DFT results

| Formula | Space group | Theory | Bulk modulus B [GPa] |
|---|---|---|---|
| Ti2TaNb | F-43m | r2SCAN | 143 |